Crystal & Case & Method & Result \\
\hline
[Y(H2O)8]³⁺ complex in water & square antiprismatic, spin multiplicity 1 & ωB97M-V/SMD//B3LYP-D4 with no outer waters & net atomic charge of yttrium from intrinsic atomic orbitals 1.52 e; mean IAO fragment charge per aquo ligand 0.18 e; charge of the most positive hydrogen atom in the intrinsic atomic orbital basis 0.436 e \\
[Y(NH2OH)(H2O)7]³⁺ complex in water & square antiprismatic, singlet, ligand bound by 1 O on N, protonated at amine N; ligand, in any protonation state: hydroxylamine & ωB97M-V/SMD//B3LYP-D4 with no outer waters & net atomic charge of yttrium from intrinsic atomic orbitals 1.47 e; net charge on the NH2OH ligand from IAO population analysis 0.28 e; mean IAO fragment charge per aquo ligand 0.18 e; charge of the most positive hydrogen atom in the intrinsic atomic orbital basis 0.435 e \\